Simulation summary

DFT (r2SCAN) predicts that antimony at the Σ5 (310)[001] symmetric tilt grain boundary in bcc molybdenum (area per solute atom of 0.78 nm²) (remark: not checked against measurements) has a free-surface segregation energy from a substitutional site in bulk Mo (negative if bound) (solute left where the cleavage finds it) of -3.39 eV.